Calculated properties

formula, symmetry, theory, remark, enthalpy of mixing ΔH_mix from the P3m1 end members HgZnSe2 and HgZnTe2 [meV atom⁻¹]
Hg3Zn3Te5Se, P31m, PBE0, doubtful: it includes the strain energy of another functional's geometry, 9.963